Calculated properties

Formula; Symmetry; Case; Method; Remark; Isotropic ²⁷Al hyperfine coupling a [MHz]; Axial ²⁷Al hyperfine coupling b (A∥ = a + 2b) [MHz]
alpha-Al2O3; R-3c; Be on Al's site, charge +1, spin 1, about C1 symmetry, nucleus: Al with 6 O at 1.82 to 1.98 Å, 1.89 Å from the atom with the most spin; HSE; the isotropic part lacks core polarization; -11.9; 0.65
wurtzite aluminium nitride; P6₃mc; Sc_Al-Si_Al pair, charge 0, spin 1/2, about C1 symmetry, nucleus: Al with 4 N at 1.87 to 1.90 Å, 5.29 Å from the atom with the most spin; DD-PBE0 on HSE06 geometries; the isotropic part lacks core polarization; 25.6; 0.88